An O atom (bonded to 3 In; 2.75 Å from the defect) at an O vacancy holding two H (charge 0; as two H on metals; the missing O was bonded to 2 In and 2 Zn; nearest metals Zn at 1.8 Å, Zn at 2.0 Å, In at 2.2 Å, Ga at 3.4 Å and Ga at 3.5 Å) in amorphous InGaZnO4 cooled from the melt at 270 K/ps was studied in DFT (r2SCAN) (remark: such values missed their lab check; a learned potential made the glass; includes a lasting rearrangement of the glass), where its C_Q(¹⁷O) equals 5.66 MHz and its asymmetry parameter η of the electric field gradient tensor equals 0.63.
An O atom (bonded to 1 In, 1 Ga and 1 Zn; 2.59 Å from the defect) at interstitial H (charge -1; as H on metal; nearest metals In at 1.7 Å, In at 2.1 Å, Zn at 2.5 Å, In at 3.2 Å and In at 3.4 Å) in amorphous InGaZnO_x (In/Ga/Zn molar ratio 2/1/1) was studied in DFT (r2SCAN) (remark: such values missed their lab check; a learned potential made the glass; usually not the lowest form at this charge; includes a lasting rearrangement of the glass), where its C_Q(¹⁷O) equals 3.45 MHz and its asymmetry parameter η of the electric field gradient tensor equals 0.14.